First-principles data

Ca3GeN3 [R-3], (2-1-13) surface by r2SCAN => surface energy σ 1.12 J/m²